Computed values

Formula; Space group; Method; Enthalpy of formation [eV atom⁻¹]
CuNiH3; Pm-3m; hybrid DFT (HSE06); 0.13
Ba2Mg2SSe3; Pmm2; DFT (PBEsol); -1.69
Rb2MnGeS4; I-42m; DFT (PBEsol); -0.82
Mn4Fe2AlPb; I4/mmm; DFT (PBEsol); 0.25
RhAl2; Cmcm; DFT (PBEsol); -0.75
ScRuCoP2; I-4m2; DFT (r2SCAN); -0.98
La-Au-Co compound LaAuCo2; R3m; SevenNet-0 (machine-learned potential); -0.13
Mg-Pd-Ga compound MgPd2Ga; P6_3/mmc; MACE-MPA-0 (machine-learned potential); -0.65